Computed values

According to r2SCAN + transition-state theory with r2SCAN vibrations, MoAl5 in R-3c (Al excess of 0.2 at.%) (remark: this method missed its lab check on diffusion in compounds; uses lower magnetic states in which it wasn't relaxed; a lower path may exist) has an activation energy for net-transport (non-tracer) diffusion of Mo in the basal plane at 300 °C of 4.25 eV, a log10[D_Mo (cm² s⁻¹)] for net mass transport, not tracer diffusion, at 100 °C, ⊥ c of -60.3, a log10[D_Mo (cm² s⁻¹)] for net mass transport, not tracer diffusion, at 300 °C, ⊥ c of -40.2, a log10[D_Mo (cm² s⁻¹)] for net mass transport, not tracer diffusion, at 400 °C, ⊥ c of -34.7, a frequency factor D0 for net molybdenum transport perpendicular to the c axis (not tracer diffusion) of 0.001 cm²/s and a ΔV* for Mo diffusion ⊥ c (net transport, not tracer) of 1.15 atomic volumes.